Calculated properties

Q: What does r2SCAN+rVV10 give for Bi2HfO4S (Pc)?
A: The electron DOS mass is 0.41 mₑ, the valence-band DOS effective mass is 4.92 mₑ, the smallest splitting between the lowest and next conduction bands near the conduction band minimum is 0.17 eV, the electron effective mass in the lightest direction is 0.21 mₑ, the largest principal value of the conduction-band effective mass tensor is 10.27 mₑ and the splitting between the spin-up and spin-down conduction band minima is 0.00 eV.

Task: estimate the r2SCAN+U+rVV10, without spin-orbit coupling, at 300 K result for NiO2 (C2/m).
Answer: electron DOS mass 3.08 mₑ and valence-band DOS effective mass 8.28 mₑ

Task: estimate the r2SCAN+rVV10, without spin-orbit coupling, at 300 K result for antimonselite (Sb2Se3).
Answer: electron DOS mass 1.46 mₑ and valence-band DOS effective mass 2.83 mₑ

Q: What does r2SCAN+rVV10, without spin-orbit coupling, at 300 K give for AlSi4C4N (R3m)?
A: The electron DOS mass is 1.21 mₑ and the valence-band DOS effective mass is 2.10 mₑ.

Q: What does r2SCAN give for Ca2OBr2 (P21/m)?
A: The electron DOS mass is 0.43 mₑ, the valence-band DOS effective mass is 5.49 mₑ, the smallest splitting between the lowest and next conduction bands near the conduction band minimum is 0.04 eV, the electron effective mass in the lightest direction is 0.40 mₑ, the largest principal value of the conduction-band effective mass tensor is 0.56 mₑ and the splitting between the spin-up and spin-down conduction band minima is 0.00 eV.

Task: estimate the a calculation of effective masses (r2SCAN on HSE06's structure, without spin-orbit coupling) result for wurtz-stannite CdLi2GeO4.
Answer: electron DOS mass 0.37 mₑ, valence-band DOS effective mass 6.88 mₑ, average hole effective mass 2.77 mₑ, smallest splitting between the lowest and next conduction bands near the conduction band minimum 2.69 eV, electron effective mass in the lightest direction 0.34 mₑ and largest principal value of the conduction-band effective mass tensor 0.42 mₑ

Task: estimate the r2SCAN+D4, without spin-orbit coupling, at 300 K result for Si6As8Se3 (P31m).
Answer: electron DOS mass 1.96 mₑ and valence-band DOS effective mass 0.88 mₑ

Task: estimate the r2SCAN+rVV10, without spin-orbit coupling, at 300 K result for RhSiSe (P21/c).
Answer: electron DOS mass 1.41 mₑ and valence-band DOS effective mass 1.12 mₑ